HfTaN (P3m1, trigonal) / HSE06 / calculated E_gap 0.00 eV
KMgPO₄ (magnesium potassium phosphate) (P2₁/c, monoclinic) / r²SCAN / first-neighbor distance r(P–O) 1.53 Å / first-neighbor distance r(Mg–O) 1.92 Å / first-neighbor distance r(K–O) 2.62 Å